ordered Ta0.5Nb2.5S4 (No. 6) by PET-MAD-S 1.6 (machine-learned potential) => K0 87 GPa
Mg3La2YZn6In3 (F222) by MACE-MPA-0 (machine-learned potential) => K0 60 GPa
Ag4Cl2IBr (I-4) by DFT-PBEsol => K0 37 GPa
InAl3Ga2PAs5 (Cm) by GFN1-xTB (tight binding) => K0 64 GPa
Ca6Sn2O (P-3m1) by MACE-MPA-0 (machine-learned potential) => K0 39 GPa
Cl1 K2 N2 (No. 12) by DFT-PBEsol => K0 20 GPa
Ga4 In2 P3 Sb3 (No. 156) by DFT-PBEsol => K0 58 GPa
Ba2 Ca1 Cu2 O6 Zn1 (No. 123) by SevenNet-l3i5 (machine-learned potential) => K0 75 GPa
Au1 Ge1 Sr1 Zn2 (No. 42) by DFT-r2SCAN => K0 73 GPa
K2SrCd2O4 (C2/m) by DFT-PBEsol => K0 49 GPa
Au6 Cu3 Ga2 (No. 2) by MACE-MPA-0 (machine-learned potential) => K0 113 GPa
Ag1 Cu1 Zn2 (No. 74) by DFT-r2SCAN => K0 116 GPa
Ag2 B1 Rh4 Sc2 (No. 139) by DFT-HSE06 => K0 166 GPa
As2 In6 N3 P1 (No. 157) by DFT-PBEsol => K0 80 GPa
Hf4 S3 Zr2 (No. 2) by DFT-r2SCAN => K0 135 GPa
As2 Mg1 (No. 33) by MACE-MPA-0 (machine-learned potential) => K0 52 GPa
Al1 Mg2 Na1 S1 Se3 (No. 8) by DFT-PBEsol => K0 40 GPa
Al3 Au1 Si2 Y3 (No. 189) by DFT-PBEsol => K0 96 GPa
Pb3 S1 Se1 Te2 Zn1 (No. 6) by DFT-r2SCAN => K0 27 GPa
PbInGaO4 (Imma) by MACE-MPA-0+D3(BJ) (machine-learned potential) => K0 110 GPa
Al1 As4 B1 Ga2 (No. 8) by PET-OMat-S (machine-learned potential) => K0 73 GPa
As3 B4 Ga1 P1 Sb1 (No. 1) by PET-OMAD-S (machine-learned potential) => K0 116 GPa
Au4 In1 Sr1 (No. 216) by WC => K0 98 GPa
Pt2SnBi (Pmmn) by PET-OMAD-S (machine-learned potential) => K0 122 GPa